Compound, Space group, Functional, Formation enthalpy [eV/atom]
orthorhombic ordered Mg0.25Cd0.75S, No. 38, PBE+D3(BJ), -0.90
CsAsI4, Cmmm, PBEsol, -0.74